DFT results

formula	symmetry	case	experiment	method	result
orthorhombic Zr$_3$CN$_2$	Immm, #71	-	-	DFT-PBE	N(E) within ~0.2 eV of E$_F$ 0.286 states/eV per atom
monoclinic ZnSiO$_3$	C2/m, #12	-	ZnSiO3 (ilmenite, R-3): density 5.253 g/cm³ (X-ray density, powder X-ray diffraction)	DFT-PBE	density ρ 4.408 g cm⁻³; mean nearest-neighbour distance 1.806 angstrom; a 11.04 angstrom; b-axis lattice constant 2.805 angstrom; cell parameter along the c axis 7.627 angstrom; cell angle beta (conventional cell) 115.5 °
TaNbCN	R3m	O substituting for N, 25% O	-	DFT (LDA)	N(E) within ~0.4 eV of E$_F$ 0.324 states/eV per atom
monoclinic InGaAl8P10	Pm	-	-	GFN1-xTB (tight binding)	bulk modulus B$_0$ 70 GPa